Calculated properties

When La2Mg16Ga (R3m, #160) is calculated with r²SCAN, the closest Mg–Ga contact distance is 2.89 angstrom, the nearest-neighbour spacing d(Mg–Mg) is 2.95 angstrom, the closest La–Ga contact distance is 3.31 angstrom and the closest La–Mg contact distance is 3.60 angstrom.
When FePdCu (C2/m, #12) is calculated with r²SCAN, the nearest-neighbour spacing d(Fe–Fe) is 2.54 angstrom and the closest Pd–Cu contact distance is 2.56 angstrom.
When Ca4PdN2 (Cmcm, #63) is calculated with r²SCAN, the closest Ca–N contact distance is 2.40 angstrom and the closest Ca–Pd contact distance is 2.87 angstrom.
When NiIrGe (Pnma, #62) is calculated with r²SCAN, the closest Ni–Ge contact distance is 2.44 angstrom and the closest Ir–Ge contact distance is 2.46 angstrom.
We ran r²SCAN+U on low-temperature orthorhombic La2CuO4 and found that its closest Cu–O contact distance is 1.92 angstrom and its closest La–O contact distance is 2.33 angstrom.
When MnP5O15 (P21/m, #11) is calculated with r²SCAN+U+rVV10, the closest P–O contact distance is 1.45 angstrom and the closest Mn–O contact distance is 1.85 angstrom.
When Cr4Al3 (I4/mmm) is calculated with r²SCAN, the nearest-neighbour spacing d(Cr–Cr) is 2.52 angstrom and the closest Cr–Al contact distance is 2.60 angstrom.
We ran r²SCAN on ScPtIn2 (Cmcm, #63) and found that its closest Pt–In contact distance is 2.72 angstrom and its closest Sc–Pt contact distance is 2.92 angstrom.